With LDA (VWN), we obtain for tetragonal Br [I4/mmm] a computed band gap of 0.00 eV. Calculations on triclinic C5H5N3O [P-1] (pressurized to 8 GPa) with r²SCAN+D3(BJ) (remark: without LO-TO splitting) yield a highest zone-center phonon of 3565 cm⁻¹. With PET-OMat-S (machine-learned potential), we obtain for HgIn4Sb4Se [R3m] (+1.6% uniaxial strain along [11-20], other dimensions held) an energy relative to the unstrained cell of 1.814 meV/atom and a uniaxial stress, positive in tension of 0.981 GPa. With PET-OMAD-S (machine-learned potential), we obtain for Pb3Sn3Se4Te2 [C2/m] (remark: without LO-TO splitting) a highest zone-center phonon of 136 cm⁻¹. Calculations on Cd2CrAl3O8 [R-3m] (+3.38% shear strain between [11-20] and [0001]) with r2SCAN yield a magnetic moment of 0.21 μB per atom. Calculations on monoclinic ordered AlP0.25As0.25Sb0.5 [Cm] (uniaxially strained by -1.5% along [001]) with RS-DDH yield a computed band gap of 1.42 eV. Calculations on Cs3H2F [I4/mmm] with r2SCAN yield a formation energy of -1.13 eV per atom. Calculations on Pb5Bi2OSe [P4/mmm] with r2SCAN yield an elastic constant C33 of 100.4 GPa, an elastic constant C44 of 11.82 GPa, a Poisson's ratio (Hill average) of 0.326, a longitudinal speed of sound in a polycrystal of 2.842 km/s, a transverse speed of sound in a polycrystal of 1.443 km/s and an elastic Debye temperature of 154.8 K.